Cd3Hg2STe4 (R3m), (11-20) surface plane, film 4.5 angstroms in thickness by EV93 → electron affinity 3.15 eV
Cd2Si2AsP3 (C2) by evGW@r2SCAN → calculated band gap 1.85 eV
ordered GaP0.5Sb0.5 (C2/m), (010) surface plane, film 5.5 angstroms in thickness by HSE → work function 4.13 eV
Al2Si2O7 (P21/c), (010) surface plane, film 14.0 angstroms in thickness by rigid-ion Morse (force field) → surface energy 1.67 J/m2
Pd9Au2Zn (P4/mmm), neutral Pd-on-Au antisite, vs. pure elements, 24 atoms/cell by r2SCAN+D3(BJ)+SOC (remark: doubtful: it includes the strain energy of another functional's geometry) → formation energy 0.30 eV
Co3Pt5 (P4/mmm) by MEAM (force field) → lowest optical phonon at the zone centre (negative if imaginary) 53.33 cm⁻¹
Ag6InGa8 (R-3), neutral Ag-on-Ga antisite (9-fold site), 30-atom cell, from the pure elements by r²SCAN → formation energy 0.00 eV
CoPt3 (I4/mmm), Fe at the Co position, 1 in every 8 substituted by HSE (remark: doubtful) → substitution energy -0.36 eV